First-principles data

At the M08-HX level, neutral interstitial O in hafnium germanate (space group P21212, no. 18) (calculated in a cell of 24 atoms) shows a calculated largest spacing between adjacent energy levels near the Fermi level of 8.702 eV and a calculated energy gap between occupied and unoccupied states of 8.702 eV. According to PET-OMat-S (machine-learned potential), the (010) NiCu5Al4 surface (space group Cm, no. 8) (film 4.1 angstroms in thickness) has a surface formation energy of 1.3 J/m². At the DFT-LDA level, a sheet of TlCl2Br (space group Cm) (1 layer) (remark: doubtful: it includes the strain energy of another functional's geometry) shows a formation enthalpy of -0.8 eV atom⁻¹. According to r²SCAN+rVV10, a substitutional Na impurity at the Mg site in Mg6TiO8 (space group Fm-3m, no. 225) (site fraction 1/24) has a total spin magnetic moment of the cell of 1 μ_B and a largest local magnetic moment (spin contribution) of 0.079 μ_B. According to HSE, a neutral Cu vacancy (site 4 of 5) in Cu14ZnIn (space group P4/mmm) (32-atom cell) has a density of states within about 0.4 eV of the Fermi energy of 0.237 states/eV per atom. At the SevenNet-0 (machine-learned potential) level, a substitutional Co impurity at the Pd site in CaPdPtGe2 (space group I-4m2, no. 119) (site fraction 1/5) shows a substitution energy of 0.5 eV. According to GGA-PBEsol, the (010) surface of AgGa4Al3 (space group C2/m) (4.3 Å film) has a surface formation energy of 0.9 J/m². At the PBEsol+DMFT level, the (110) TiCrIrZn surface (space group F-43m, no. 216) (film 6.4 angstroms in thickness) shows a maximum PM-phase persistent d-shell moment of 4.106 μ_B and a largest unscreened (instantaneous) d-shell local moment of 4.228 μ_B. At the r²SCAN level, W4Ir4MnCo7 (space group Pm, no. 6) (middle impurity pair) shows a density of states within about 0.4 eV of the Fermi energy of 0.601 states/eV per atom, a spin polarisation of the electronic states near the Fermi level of -3.66 %, a total spin magnetic moment of the cell of 18.3 μ_B, a largest local magnetic moment (spin contribution) of 3.223 μ_B and an energy change ΔE on forming the pair from isolated defects of 0.104 eV. According to GGA-PBEsol, a substitutional Te impurity at the Se site in perovskite copper selenite (space group Pnma, no. 62) (dopant: Te, 12.5%) has a total spin magnetic moment of the cell of 7.999 μ_B and a largest local magnetic moment (spin contribution) of 0.586 μ_B. At the HISS level, the (110) TiMnPtAl surface (space group F-43m, no. 216) (film 8.5 angstroms in thickness) (remark: doubtful) shows a net magnetization of 0.5 μB per atom. According to N12, a substitutional S impurity at the Te site in MgPd7As2Te2 (space group I4/mmm, no. 139) (site fraction 1/4) has a density of states within about 0.4 eV of the Fermi energy of 0.429 states/eV per atom. At the PBEsol+DMFT level, a substitutional Ru impurity at the Ir site (4-fold site) in Sr2MgIr3Sb4 (space group C222, no. 21) (site fraction 1/9) shows a maximum PM-phase persistent d-shell moment of 0.412 μ_B and a largest unscreened (instantaneous) d-shell local moment of 1.512 μ_B. According to GGA-PBEsol, the (100) ZrRh2 surface (space group Pnma, no. 62) (film 11.1 angstroms in thickness) has a mean nearest-neighbour distance of 2.645 angstrom, a slab thickness between the outermost nuclei of 9.754 angstrom and a shortest interatomic distance d_min of 2.564 angstrom. According to HISS, Ag substituting for Pd (next to 6 Au, 2 Cr and 4 Pd) in CrPd3Au2 (space group P2/m) (1 in 12) has a density of states within about 0.4 eV of the Fermi energy of 0.216 states/eV per atom, a total spin magnetic moment of the cell of 0.000 μ_B and a largest local magnetic moment (spin contribution) of 3.703 μ_B. At the r²SCAN level, a substitutional Ni impurity at the Fe site in LiFeW2O8 (space group C2/c, no. 15) (site fraction 1/4) (remark: not the ground state; doubtful: two programs disagree under PBEsol) shows a total spin magnetic moment of the cell of 16 μ_B.